Calculated properties

Q: What does harmonic transition-state theory on rev-vdW-DF2 give for the reaction Al(acac)(CH3)* → Al(CH3)* + acac* on Rh(211) (acac: acetylacetonate) (remark: this method missed its lab check on barriers; DFT didn't follow the whole path)?
A: The log10 of the forward rate coefficient in s⁻¹ at 200 °C is 0.8, the log10 of the forward rate coefficient in s⁻¹ at 300 °C is 3.1, the log10 of the forward rate coefficient in s⁻¹ at 400 °C is 4.7 and the log10 of the reverse rate constant in s⁻¹ at 300 °C, per site at unit coverages is 5.0.

Task: estimate the harmonic transition-state theory on RPBE//rev-vdW-DF2 result for *Ni(CH₂CHCH₂) → *Ni(CH₂CHCH) + *H on the Ni/Si-terminated NiSi(111) facet (remark: the barrier may be too low, as DFT didn't follow the whole path).
Answer: log10 of the forward rate coefficient in s⁻¹ at 200 °C -0.3, log10 of the forward rate coefficient in s⁻¹ at 300 °C 2.1, log10 of the forward rate coefficient in s⁻¹ at 400 °C 3.7 and log10 of the reverse rate constant in s⁻¹ at 300 °C, per site at unit coverages 1.5

Task: estimate the harmonic transition-state theory on r2SCAN+rVV10//rev-vdW-DF2 result for the reaction CoCp(CO)2* → CoCp(CO)* + CO* on Co(0001) (remark: the same calculation in rev-vdW-DF2 missed its lab check on barriers; its magnetic state may differ from rev-vdW-DF2's).
Answer: log10 of the forward rate coefficient in s⁻¹ at 200 °C 10.9, log10 of the forward rate coefficient in s⁻¹ at 300 °C 11.2, log10 of the forward rate coefficient in s⁻¹ at 400 °C 11.5, log10 of the reverse rate constant in s⁻¹ at 300 °C, per site at unit coverages 8.6 and log10 of the reaction probability per gas-surface collision at 300 °C 0.0

Q: What does harmonic transition-state theory on rev-vdW-DF2 give for the step in which adsorbed CH₂C(C)NCHC and adsorbed O react to give adsorbed CHC(C)NCHC and adsorbed OH on Ni(111) (remark: this method missed its lab check on barriers)?
A: The 200 °C forward rate constant per site at unit coverages, log10(k/s⁻¹) is 0.4, the 300 °C forward rate constant per site at unit coverages, log10(k/s⁻¹) is 2.7, the 400 °C forward rate constant per site at unit coverages, log10(k/s⁻¹) is 4.3 and the log10 of the reverse rate constant in s⁻¹ at 300 °C, per site at unit coverages is 4.9.

Q: What does harmonic transition-state theory on RPBE//rev-vdW-DF2 give for SiCl₂OCH₃(ads) → SiClOCH₃(ads) + Cl(ads) on Si-terminated TaSi₂(101̄2) (remark: the surface itself rearranges)?
A: The log10 of the forward rate coefficient in s⁻¹ at 200 °C is 3.4, the log10 of the forward rate coefficient in s⁻¹ at 300 °C is 4.9, the log10 of the forward rate coefficient in s⁻¹ at 400 °C is 5.9 and the log10 of the reverse rate constant in s⁻¹ at 300 °C, per site at unit coverages is 8.2.

Task: estimate the harmonic transition-state theory on optB88-vdW//rev-vdW-DF2 result for the reaction Mo(NH2)(CO)* → Mo(NH2)* + CO* on Mo/N-terminated β-Mo2N(001) (remark: the same calculation in rev-vdW-DF2 missed its lab check on barriers).
Answer: log10 of the forward rate coefficient in s⁻¹ at 200 °C 6.8, log10 of the forward rate coefficient in s⁻¹ at 300 °C 8.0 and log10 of the forward rate coefficient in s⁻¹ at 400 °C 8.8

Task: estimate the harmonic transition-state theory on optB88-vdW//rev-vdW-DF2 result for the reaction MoOCl4* → MoCl4* + O* on Mo(110) precovered with 3.6 C2H5 per nm² (1.12 nm² cell) (remark: the same calculation in rev-vdW-DF2 missed its lab check on clean surfaces' barriers; the layer rearranges into a higher form than its reference, and a lower one may exist; an adsorbed state may be short-lived; it may split as it lands; the barrier may be too high, as the path starts above the reactants' lowest state; may be too fast, as any rise to the separated fragments isn't counted).
Answer: log10 of the forward rate coefficient in s⁻¹ at 200 °C 7.4, log10 of the forward rate coefficient in s⁻¹ at 300 °C 8.3 and log10 of the forward rate coefficient in s⁻¹ at 400 °C 9.0

Task: estimate the harmonic transition-state theory on RPBE//rev-vdW-DF2 result for the reaction Rh(C2H4)F5* → RhF5* + C2H4* on Al/Rh-terminated RhAl(110) (remark: only an estimate, as no saddle converged; further bonds break past the saddle).
Answer: log10 of the forward rate coefficient in s⁻¹ at 200 °C 1.3, log10 of the forward rate coefficient in s⁻¹ at 300 °C 3.6, log10 of the forward rate coefficient in s⁻¹ at 400 °C 5.2 and log10 of the reverse rate constant in s⁻¹ at 300 °C, per site at unit coverages -7.5

Task: estimate the harmonic transition-state theory on optB88-vdW//rev-vdW-DF2 result for the H-transfer step from adsorbed CH₃C(CH)CH₃ to the Ru(0001) surface, CH₃C(CH)CH₃* → CH₃C(C)CH₃* + H* (remark: the same calculation in rev-vdW-DF2 missed its lab check on barriers).
Answer: log10 of the forward rate coefficient in s⁻¹ at 200 °C 12.6, log10 of the forward rate coefficient in s⁻¹ at 300 °C 12.8, log10 of the forward rate coefficient in s⁻¹ at 400 °C 12.9 and log10 of the reverse rate constant in s⁻¹ at 300 °C, per site at unit coverages 7.5

Q: What does harmonic transition-state theory on RPBE//rev-vdW-DF2 give for the reaction TiHCl3* → TiCl3* + H* on Al-terminated Al3Ti(110)?
A: The log10 of the forward rate coefficient in s⁻¹ at 200 °C is 6.8, the log10 of the forward rate coefficient in s⁻¹ at 300 °C is 8.0, the log10 of the forward rate coefficient in s⁻¹ at 400 °C is 8.9 and the log10 of the reverse rate constant in s⁻¹ at 300 °C, per site at unit coverages is 10.7.

Task: estimate the harmonic transition-state theory on RPBE//rev-vdW-DF2 result for the reaction CO2* → CO* + O* on Si-terminated CoSi2(111) precovered with 3.6 CO per nm² (supercell area of 1.12 nm²).
Answer: log10 of the forward rate coefficient in s⁻¹ at 200 °C 6.8, log10 of the forward rate coefficient in s⁻¹ at 300 °C 8.1, log10 of the forward rate coefficient in s⁻¹ at 400 °C 9.0 and log10 of the reverse rate constant in s⁻¹ at 300 °C, per site at unit coverages 9.8

Q: What does harmonic transition-state theory on optB88-vdW//rev-vdW-DF2 give for the dissociation of Al(N(CH₃)₂)F₂* into Al(N(CH₃)₂)F* and F* on Al-terminated Al₃Ta(110) (remark: the same calculation in rev-vdW-DF2 missed its lab check on barriers)?
A: The log10 of the forward rate coefficient in s⁻¹ at 200 °C is 5.1, the log10 of the forward rate coefficient in s⁻¹ at 300 °C is 6.7, the log10 of the forward rate coefficient in s⁻¹ at 400 °C is 7.8, the log10 of the reverse rate constant in s⁻¹ at 300 °C, per site at unit coverages is 13.1 and the log10 of the reaction probability per gas-surface collision at 300 °C is 0.0.